DFT results

1. CsRbNa2Ti2O6 [Amm2]: HSE (remark: doubtful: the cell and its end members may not have kept one structure) CsNaTiO3–RbNaTiO3 mixing energy (Cmcm endmembers as reference) 2.616 meV atom⁻¹